{"compound": "orthorhombic YCoAl", "space_group": "Pnma, No. 62", "method": "r2SCAN", "zz component of the Y electric-field-gradient tensor in its principal axis system [×10²¹ V/m²]": 3.45, "electric field gradient asymmetry η at the yttrium nucleus": 0.74, "zz component of the Co electric-field-gradient tensor in its principal axis system [×10²¹ V/m²]": 2.15, "electric field gradient asymmetry η at the cobalt nucleus": 0.07, "Co quadrupolar coupling magnitude [MHz]": 21.8, "maximum cobalt nuclear quadrupole resonance (NQR) frequency [MHz]": 4.68}
{"compound": "In2Mo2O7(SeO3)2·H2O", "space_group": "C2/c", "method": "r2SCAN", "zz component of the In electric-field-gradient tensor in its principal axis system [×10²¹ V/m²]": -3.07, "electric field gradient asymmetry η at the indium nucleus": 0.17, "In quadrupolar coupling magnitude [MHz]": 57.4, "maximum indium nuclear quadrupole resonance (NQR) frequency [MHz]": 9.54, "zz component of the Mo electric-field-gradient tensor in its principal axis system [×10²¹ V/m²]": -11.9, "electric field gradient asymmetry η at the molybdenum nucleus": 0.89}